Simulation summary

With PET-MAD-S 1.6 (machine-learned potential), we obtain for neutral C at an interstitial site in Ta2MoAlN2 in P4/nmm, No. 129 (48-atom supercell, elemental reference states) a formation energy E_f of 1.0 eV. With r2SCAN, we obtain for L12 PtAu3 in Pm-3m, No. 221 a density of 19.26 g/cc, a ⟨d_NN⟩ of 2.883 Å, a lattice constant a of 4.077 Å, a mean interatomic distance between platinum and its 12 nearest neighbouring atoms of 2.883 Å and a mean interatomic distance between gold and its 12 nearest neighbouring atoms of 2.883 Å. With SevenNet-l3i5+D3(BJ) (machine-learned potential), we obtain for ordered Y2NBr2.5Cl0.5 in Cm, No. 8 a compression modulus of 26 GPa. With r2SCAN+D3(BJ), we obtain for a neutral vacant S site (site 2 of 3) in ZrS2 (zirconium disulphide) in C2/m, No. 12 (supercell of 36 atoms, under sulfur-rich conditions) a formation energy E_f of 3.7 eV.